First-principles data

According to r2SCAN, Zr2HfSiO8 [I-4] has a directionally averaged hole effective mass (harmonic mean) of 2.183 m_0 and an enthalpy of mixing ΔH_mix from the I41/a end members ZrHfO4 and ZrSiO4 of -2.043 meV per atom. According to r2SCAN, iodine replacing selenium (I_Se) (site 1 of 3) in ZrSn4S7Se3 [P3m1] (substituted fraction x = 1/9) (remark: doubtful) has a cell spin magnetic moment of 0.341 μB and a highest spin moment of any atom of 0.032 μB. At the r2SCAN+SOC level, Hg substituting for Cd in Cd2Si2PAs3 [C2] (1 in 8) shows a calculated maximum bandgap in the neighbourhood of the Fermi energy of 1.204 eV and a calculated energy of the lowest unoccupied state relative to the highest occupied state of 1.204 eV. At the TPSSh level, AgInGeSe4 [I-4] shows a calculated maximum bandgap in the neighbourhood of the Fermi energy of 1.680 eV and a calculated energy of the lowest unoccupied state relative to the highest occupied state of 1.680 eV. In the lab, AgInGeSe4 (tetragonal) shows a band gap of 1.58 eV. According to PBEsol, a neutral arsenic monovacancy (V_As) (8-fold site) in TaAs2 [C2/m] (Ta-rich limit, 36-atom supercell) has an E_form of 2.45 eV. At the r2SCAN level, niobium replacing hafnium (Nb_Hf) in K2PbHfSe4 [P2/m] (substituted fraction x = 1/4) shows a calculated maximum bandgap in the neighbourhood of the Fermi energy of 0.684 eV and a calculated energy of the lowest unoccupied state relative to the highest occupied state of 0.684 eV. At the r2SCAN level, Y2Zn5Si [P21/m] shows a unit-cell edge length a of 4.239 Å, a lattice constant b of 8.700 Å and a c-axis length of 8.112 Å. According to PET-OMAD-S+D3(BJ) (machine-learned potential), AgLiCdSiSe2S2 [P1] has an arithmetic mean of the Voigt and Reuss shear moduli of 16.00 GPa, a modulus of elasticity (Hill average) of 43.58 GPa, a maximum zone-centre phonon frequency ω_max of the modelled cell of 513.6 cm⁻¹, an enthalpy of mixing ΔH_mix from the I-4 end members AgLiCdSiS4 and AgLiCdSiSe4 of -0.325 meV per atom, a Hill-averaged Poisson ratio of 0.362 and a longitudinal wave velocity of the polycrystalline aggregate of 4.000 km s⁻¹. At the SevenNet-l3i5 (machine-learned potential) level, TiAl8 [I4/mmm] shows an arithmetic mean of the Voigt and Reuss shear moduli of 18.94 GPa, a modulus of elasticity (Hill average) of 53.19 GPa, a c11 of 103.5 GPa, a c12 of 87.10 GPa, a c13 of 80.69 GPa and a c33 of 134.2 GPa. At the r2SCAN level, V2Fe3Pt3 [C222] (remark: doubtful: it includes the strain energy of another functional's geometry) shows a heat of formation of -0.37 eV per atom. According to PBEsol, the (100) surface of Ta4MoVC6 [C2/m] (9.3 Å film) (remark: doubtful) has a density of states within about 0.2 eV of the Fermi energy of 0.380 states/eV per atom. According to r2SCAN, a neutral cobalt monovacancy (V_Co) in TiTaCo2 [P4/mmm] (periodic cell with 32 atoms) has a mean outward displacement of first-shell atoms from the defect site of -0.014 Å and a maximum atomic displacement in the host lattice of 0.135 Å. According to PBE0-1/3, InAl4BAs6 [P3m1] has a calculated maximum bandgap in the neighbourhood of the Fermi energy of 1.448 eV and a calculated energy of the lowest unoccupied state relative to the highest occupied state of 1.448 eV. According to EAM (force field), the (010) surface of AgCu9 [C2/m] (slab thickness = 3.6 Å) has a surface energy σ of 1.29 J/m². According to r2SCAN, the (010) surface of PtSn4-type IrSn4 (slab thickness = 23.0 Å) has a surface energy σ of 0.66 J/m². At the PBEsol level, the (11-20) surface of TiSi2C3 [P3m1] (slab thickness = 9.4 Å) shows a surface energy σ of 2.34 J/m². According to r2SCAN+D3(BJ), a neutral zirconium-on-hafnium antisite defect (Zr_Hf) (site 2 of 4) in Hf4ZrS6Se4 [P3m1] (periodic cell with 45 atoms) has a calculated maximum bandgap in the neighbourhood of the Fermi energy of 0.879 eV and a calculated energy of the lowest unoccupied state relative to the highest occupied state of 0.879 eV. According to r2SCAN, a neutral iron-on-hafnium antisite defect (Fe_Hf) (8-fold site) in Hf4FeZn3 [P4/mmm] (32-atom supercell, elemental reference states) (remark: doubtful: it includes the strain energy of another functional's geometry) has an E_form of 2.02 eV. According to HSE06, a (0001) thin film of NbCo3 (~14 Å thick, outermost Co replaced by Rh) has a vacuum work function of 5.29 eV. At the SevenNet-0 (machine-learned potential) level, the (11-20) surface of Ba2PdCuP2 [P-6m2] (slab thickness = 8.3 Å) shows a surface energy σ of 0.51 J/m². According to r2SCAN+rVV10, Rh substituting for Co (next to 9 Co and 3 Fe) in Fe2Co3Ni2 [R3m] (16.7% Rh) has a density of states within about 0.4 eV of the Fermi energy of 0.923 states/eV per atom, a spin polarization near the Fermi level of -67.92 %, a cell spin magnetic moment of 24.28 μB and a highest spin moment of any atom of 2.962 μB. At the LAK level, a neutral Zr-on-Rh antisite in Zr2MoRh [Fm-3m] (32-atom cell) (remark: doubtful) shows a density of states within about 0.4 eV of the Fermi energy of 0.621 states/eV per atom. At the HSE06 level, Ca2ScPd3 [P4/mmm] shows a calculated band gap Eg of 0.00 eV. According to HSE06, a neutral aluminum-on-rhodium antisite defect (Al_Rh) in Rh2CuAl [P4/mmm] (periodic cell with 32 atoms) has a density of states within about 0.4 eV of the Fermi energy of 0.497 states/eV per atom. According to PBEsol, Pb substituting for K in KTaO3 [Pm-3m] (1 in 8) has a calculated maximum bandgap in the neighbourhood of the Fermi energy of 2.253 eV and a calculated energy of the lowest unoccupied state relative to the highest occupied state of 0.000 eV. Experiment gives undoped KTaO3 (perovskite, Pm-3m) a band gap of 3.5 eV. At the vdW-DF level, TiTaW [P3m1] shows a density of states within about 0.2 eV of the Fermi energy of 1.135 states/eV per atom and a ⟨vF⟩ of 3.286 10⁵ m/s. According to r2SCAN, the (11-20) surface of Ni6In2SnSb [P-6m2] (slab thickness = 4.1 Å) has a vacuum work function of 4.47 eV. At the HSE06 level, Nb2S [C2/m] shows a calculated band gap Eg of 0.00 eV. At the r2SCAN+SOC level, the (11-20) surface of BaSrRhGe [R3m] (slab thickness = 6.5 Å) shows a vacuum work function of 2.50 eV. At the LDA level, Y4Si3GeO14 [P21] shows a directionally averaged hole effective mass (harmonic mean) of 2.953 m_0. According to HSE06, a neutral K vacancy in K2BaTa3O9 [P-3m1] (30-atom cell, from the pure elements) (remark: doubtful: it includes the strain energy of another functional's geometry) has an E_form of 1.29 eV. According to PBEsol+DMFT, iron replacing cobalt (Fe_Co) (site 1 of 2) in Mn2IrCo2NiGa2 [P-4m2] (substituted fraction x = 1/8) has a largest persistent d-electron local moment in the paramagnet of 3.494 μB and a highest instantaneous on-site magnetic moment of the d electrons of 3.666 μB.